| formula | symmetry | method | density of electronic states g(E) within roughly 0.2 eV on either side of the Fermi level [states/eV per atom] |
|---|---|---|---|
| PdPbS4 | P2/m, monoclinic | optPBE-vdW | 0.348 |